In₂Se₃ (#164) | HSE06 hybrid DFT | high-frequency dielectric constant ε∞: 8.37 | n: 2.89 | birefringence: 0.432 | reflectance in the transparent region below the gap: 0.236 | electronic polarisability: 21.9 Å³ per formula unit [experiment: In2Se3 (phase not stated): electronic permittivity = 9.53]
MoO2F2 (Cmcm) | r2SCAN and r2SCAN+rVV10 | high-frequency dielectric constant ε∞: 3.55 | phonon contribution to the static permittivity: 2.75 | n: 1.88 | birefringence: 0.350 | reflectance in the transparent region below the gap: 0.094 | electronic polarisability: 6.93 Å³ per formula unit